According to HSE, S_i^{0} in Nb5S2 (P-1) (28-atom cell) has a DOS near EF (about ±0.4 eV) of 0.498 states/eV per atom. At the rVV10 level, HfTi3Br10I2 (Cm) shows a DOS near EF (about ±0.4 eV) of 0.608 states/eV per atom, a DOS spin polarization near EF of 26.33 %, a maximum atom-resolved spin moment of 0.815 μ_B and an enthalpy of mixing ΔH_mix from the Amm2 end members Ti2Br5I and Hf2Br5I of -15.28 meV atom⁻¹. At the HISS level, K2HgTe2(010) (C2/m) (7.0 Å film) shows an electron affinity (EA) of 2.58 eV. At the HSE level, BaSrPd2P2 (P-3m1) shows a DOS near EF (about ±0.4 eV) of 0.300 states/eV per atom. According to GGA-PBEsol, the (10-10) surface of PtCu4Ga (P-3m1) (10.8 Å film) has a specific surface energy of 1.45 J m⁻². According to GGA-PBEsol, a film with its surfaces parallel to the (100) planes of Ba3AuAg3 (about 11 Å thick (on the ordered crystal's own axes), with Zn for the outermost Ag) has a DOS near EF (about ±0.2 eV) of 0.674 states/eV per atom. At the DFT-LDA level, a neutral Se vacancy in CuIn2S2Se2 (C2) (35-atom cell, from the pure elements) (remark: doubtful: it includes the strain energy of another functional's geometry) shows a formation energy of 0.98 eV. At the PET-OMAD-S (machine-learned potential) level, Pt4ZnAu3 (Fmm2) shows a bulk modulus of 202 GPa.